Computed values

AgAlSiSe4 (I-4) by TASK => hole conductivity effective mass (directional harmonic mean) 0.981 m0
monoclinic ordered CdSiP1.5As0.5 (C2, monoclinic) by WC => hole conductivity effective mass (directional harmonic mean) 0.221 m0
trigonal CaPdSeO6 (P312, trigonal) by r2SCAN meta-GGA (remark: doubtful) => hole conductivity effective mass (directional harmonic mean) 4.094 m0
monoclinic Hg2SO4 (P2/c, monoclinic) by r²SCAN+D3(BJ) => hole conductivity effective mass (directional harmonic mean) 0.512 m0
trigonal ordered InP0.75As0.25 (P3m1, trigonal) by r2SCAN meta-GGA => hole conductivity effective mass (directional harmonic mean) 0.161 m0
HfSn2S4Se2 (C2/m), sheet, 3 layers by BEEF-vdW => hole conductivity effective mass (directional harmonic mean) 0.251 m0
Ba2SiO2S2 (P21/m) by r2SCAN meta-GGA (remark: doubtful) => hole conductivity effective mass (directional harmonic mean) 1.347 m0
Ge2O3 (R-3) by DFT (PBEsol) => hole conductivity effective mass (directional harmonic mean) 0.708 m0
monoclinic WMo2S5Te (Cm, monoclinic), freestanding sheet, 2 layers by rVV10 => hole conductivity effective mass (directional harmonic mean) 1.562 m0
TlNbOF4 (C2) by r2SCAN meta-GGA => hole conductivity effective mass (directional harmonic mean) 1.467 m0
Cu2CdSiS2Se2 (Fmm2) by r²SCAN+SOC => hole conductivity effective mass (directional harmonic mean) 0.475 m0
orthorhombic RbK2I3 (Immm, orthorhombic) by r²SCAN+rVV10+SOC => hole conductivity effective mass (directional harmonic mean) 1.043 m0
orthorhombic ordered Mg0.75Zn0.25S0.75Te0.25 (Pmm2, orthorhombic) by r2SCAN meta-GGA => hole conductivity effective mass (directional harmonic mean) 0.616 m0
BaGa4O7 (P63/m) by DFT-LDA => hole conductivity effective mass (directional harmonic mean) 1.709 m0
tetragonal Ga2GeSe (I-42d, tetragonal) by vdW-DF3-opt1 (remark: doubtful: the gap is so narrow that the bands may be inverted) => hole conductivity effective mass (directional harmonic mean) 0.048 m0
rhombohedral SrNiH6 (R-3m, rhombohedral) by DFT (PBEsol) => hole conductivity effective mass (directional harmonic mean) 0.528 m0, modulus of rigidity (Hill average) 25.81 GPa, polycrystalline Young's modulus (Hill) 64.01 GPa, C11 82.60 GPa, C12 19.57 GPa
Ag2CdGeTe4 (I-4) by r2SCAN meta-GGA => hole conductivity effective mass (directional harmonic mean) 0.124 m0
MgLiCuSiSTe3 (P1) by DFT-LDA => hole conductivity effective mass (directional harmonic mean) 0.381 m0, energy relative to the composition-weighted average of MgCu2SiSTe3 and MgLi2SiSTe3 in their Cm forms 0.365 meV atom⁻¹
monoclinic In3Al4P2As5 (Cm, monoclinic) by r²SCAN+D3(BJ)-ATM => hole conductivity effective mass (directional harmonic mean) 0.256 m0
tetragonal ordered Mg0.5Cd0.25Zn0.25Se (I-42m, tetragonal) by DFT (PBEsol) => hole conductivity effective mass (directional harmonic mean) 0.334 m0, modulus of rigidity (Hill average) 17.50 GPa, polycrystalline Young's modulus (Hill) 47.24 GPa, C11 66.75 GPa, C12 46.16 GPa
rhombohedral ordered In0.2Ga0.8P0.8As0.2 (R3m, rhombohedral) by r²SCAN+rVV10 => hole conductivity effective mass (directional harmonic mean) 0.224 m0
BaSrHf2O6 (Pm) by SCAN (remark: doubtful) => hole conductivity effective mass (directional harmonic mean) 2.648 m0
MgCd2Zn2S5 (Cm) by GAM => hole conductivity effective mass (directional harmonic mean) 0.546 m0
monoclinic ordered CsK0.5Rb0.5Te2Se (Cm, monoclinic) by r2SCAN meta-GGA => hole conductivity effective mass (directional harmonic mean) 1.761 m0, energy relative to the composition-weighted average of Cs2KRbTe6 and Cs2KRbSe6 in their Cm forms 48.51 meV atom⁻¹